DFT results

HSE06 gives ZnGeSbP (I2$_{1}$2$_{1}$2$_{1}$) a hole conductivity effective mass (directional harmonic mean) of 0.138 m₀ and a mixing energy relative to ZnGeP$_{2}$ and ZnGeSb$_{2}$ in the I$\bar{4}$2d structure of 68.82 meV/atom.

HSE06 gives the point defect $\mathrm{V_{Se}}$[0] (site 3 of 3) in a sheet of ordered In$_{0.5}$Ga$_{0.5}$Se$_{0.75}$Te$_{0.25}$ (32-atom cell) (remark: doubtful) an E$_{vac}$ − E$_{CBM}$ of 4.3 eV.

r2SCAN predicts that the (100) surface plane of Sr$_{2}$Ni$_{3}$ (Immm) (6.3 Å film) has a mean distance to the closest neighbouring atom of 2.558 Å, a film thickness measured between the outermost atomic centers of 4.952 Å and a shortest interatomic distance of 2.190 Å.

r2SCAN gives WMo$_{2}$Co$_{2}$ (I4mm) a density of states within about 0.2 eV of the Fermi energy of 0.523 states/eV per atom, a spin polarization near E$_{F}$ of -43.42 % and a largest atomic spin magnetic moment of 1.301 μB.

optB88-vdW gives TaMn3Ni12 (P4/mmm) (remark: doubtful: it includes the strain energy of another functional's geometry) a ΔH$_{f}$ of -0.2 eV per atom.

r2SCAN+SOC gives the point defect $\mathrm{Se_{Sn}}$[0] in LaSnSe (I4/mmm) (30-atom cell, from the pure elements) (remark: doubtful: it includes the strain energy of another functional's geometry) a formation energy E$_{f}$ of -1.4 eV.

MVS predicts that the (10$\bar{1}$0) surface plane of YAuIn (P$\bar{6}$2m) (19.8 Å film) has a work function φ of 3.5 eV.

HSE06 predicts that the (10-10) surface of Sc3Ru2NiSn3 (P-62m) (12.8 Å film) has a work function φ of 3.9 eV.